Simulation summary

Within HSE06-D3(BJ)//r2SCAN+rVV10, the etch step (*O)SiCl3 + HF(g) → *OH + SiCl3F(g) (HF breaking the last Si-O back bond; once the site has reacted with 2 HCl) on low-cristobalite SiO₂(101) carrying 4.9 single silanol (≡Si–OH) sites per nm² (simulation box with 1.63 nm² in-plane area) (remark: r2SCAN+rVV10 missed its lab check on barriers) is found to have a barrier height ΔE‡ above the adsorbed pre-reaction complex of 1.71 eV, a relative TS energy (separated reactants = 0) of 1.11 eV and a backward activation energy E_a,b (adsorbed products as reference) of 1.33 eV.